Simulation summary

[PBEsol ΔSCF on r2SCAN geometries] α-quartz silica, phosphorus-magnesium pair (P_Si–Mg_Si), charge -1, atom: Mg with 4 O at 1.86 to 1.97 Å, part of the defect (remark: such values missed their lab check, which had only other elements; the frozen core may make Mg's shifts 10 to 20% too large): Mg 2p XPS chemical shift vs. Mg on the Si site (q = -2) = 1.27 eV
[HSE06 ΔSCF on r2SCAN geometries] beta-silicon nitride, vacancy-magnesium pair (V_N–Mg_Si), charge -1, on the N site with 3 Si at 1.73 Å, atom: Mg with 3 N at 1.94 to 1.95 Å, part of the defect (remark: such values missed their lab check, which had only other elements; the frozen core may make Mg's shifts 10 to 20% too large): Mg 2p XPS chemical shift vs. Mg on the Si site (q = -2) = 1.54 eV
[HSE06 ΔSCF on r2SCAN geometries] InGaZnO4 [P2/m], Li on Zn's site next to Mg on Zn's site, Ga and Zn ordered in rows, charge -1, atom: Mg with 5 O at 1.96 to 2.15 Å, part of the defect (remark: such values missed their lab check, which had only other elements; the frozen core may make Mg's shifts 10 to 20% too large): Mg 2p XPS chemical shift vs. Mg on the Zn site (q = 0) = -0.47 eV
[r2SCAN ΔSCF] MgO (magnesium oxide) [Fm-3m, no. 225], hydrogen-fluorine pair (Hᵢ–F_O), charge 0, atom: Mg with 1 F at 1.89 Å and 5 O at 2.00 to 2.15 Å, 1.9 Å from the defect (remark: such values missed their lab check, which had only other elements; the frozen core may make Mg's shifts 10 to 20% too large): Mg 2p core-level shift relative to the perfect crystal = 0.15 eV, initial-state component of the magnesium 2p XPS chemical shift, referenced to the defect-free host = 0.10 eV, core-hole screening component of the magnesium 2p XPS chemical shift vs. the defect-free crystal = 0.05 eV
[HSE06 ΔSCF on r2SCAN geometries] HfZrO4 [Pc], Mg on Hf's site next to a vacancy of O, polar orthorhombic phase, Hf and Zr in alternate (001) planes, charge -2, on the O site with 2 Hf at 2.13 to 2.25 Å and 2 Zr at 2.13 to 2.26 Å, atom: Mg with 6 O at 2.05 to 2.22 Å, part of the defect (remark: such values missed their lab check, which had only other elements; the frozen core may make Mg's shifts 10 to 20% too large): Mg 2p XPS chemical shift vs. Mg on the Hf site (q = -2) = -0.31 eV
[PBEsol ΔSCF on r2SCAN geometries] cubic indium oxide, silicon-magnesium pair (Si_In–Mg_In), charge 0, on the In site with 6 O at 2.13 to 2.23 Å, atom: Mg with 5 O at 2.05 to 2.17 Å, part of the defect (remark: such values missed their lab check, which had only other elements; the frozen core may make Mg's shifts 10 to 20% too large): Mg 2p XPS chemical shift vs. Mg on the In site (q = -1) = 0.63 eV
[PBEsol ΔSCF on r2SCAN geometries] wurtzite zinc oxide, sodium-magnesium pair (Na_Zn–Mg_Zn), charge -1, atom: Mg with 4 O at 1.91 to 1.97 Å, part of the defect (remark: such values missed their lab check, which had only other elements; the frozen core may make Mg's shifts 10 to 20% too large): Mg 2p XPS chemical shift vs. Mg on the Zn site (q = 0) = -0.54 eV
[PBEsol ΔSCF on r2SCAN geometries] alpha-alumina [R-3c, no. 167], magnesium-carbon pair (Mg_Al–C_Al), charge 0, atom: Mg with 6 O at 1.93 to 2.09 Å, part of the defect (remark: such values missed their lab check, which had only other elements; the frozen core may make Mg's shifts 10 to 20% too large): Mg 2p XPS chemical shift vs. Mg on the Al site (q = -1) = 0.81 eV